Calculated properties

ZnMg₅O₆ (P4/mmm, tetragonal), neutral Zn_Mg center (site 3 of 3), 48-atom supercell, referenced to the pure elements by MS1 (remark: doubtful: it includes the strain energy of another functional's geometry) → formation energy 3.13 eV
chalcopyrite In₀.₅Ga₀.₅Sb, (110) slab, 6.7 Å thin film by r2SCAN → electron affinity (EA) 4.42 eV